Computed values

[r2SCAN+rVV10] ThMo2Ge2C (P4/mbm), (112) surface: work function = 4.11 eV